According to r2SCAN+SOC, MgCd$_{2}$PClI$_{2}$ [Pm, no. 6] has an E$_{form}$ of -0.92 eV per atom.
According to LDA, Ta$_{5}$Pt [C2/m, no. 12] (remark: doubtful: it includes the strain energy of another functional's geometry) has an E$_{form}$ of -0.25 eV per atom.
According to r2SCAN+rVV10, In2CdF4 [I4/mmm] has an E$_{form}$ of -2.17 eV per atom.
According to HSE06, ZrPdGe [P$\bar{6}$m2, no. 187] (remark: doubtful: it includes the strain energy of another functional's geometry) has an E$_{form}$ of -0.95 eV per atom.
According to r2SCAN+SOC, La$_{5}$YAu$_{4}$Zn$_{2}$ [I4mm, no. 107] has an E$_{form}$ of -0.70 eV per atom.
At the HSE06 level, Zr$_{8}$Si$_{3}$Ge [P422, no. 89] shows an E$_{form}$ of -0.87 eV per atom.
According to r2SCAN, CsLuTe2 [R-3m] has an E$_{form}$ of -1.58 eV per atom.
At the PBEsol level, ZrCu2In [Pmmm] shows an E$_{form}$ of -0.08 eV per atom.
According to LDA, HgInAt$_{4}$ [I$\bar{4}$, no. 82] has an E$_{form}$ of -0.37 eV per atom.
According to PET-OMAD-S (machine-learned potential), KNaAg$_{2}$C$_{4}$N$_{4}$ [P2/m, no. 10] has an E$_{form}$ of 0.08 eV per atom.
At the PBEsol level, CrMoPd$_{8}$ [P4/m, no. 83] (remark: not the ground state) shows an E$_{form}$ of -0.08 eV per atom.
According to GAM, ZnCd2HgSe4 [Cm] has an E$_{form}$ of -0.40 eV per atom.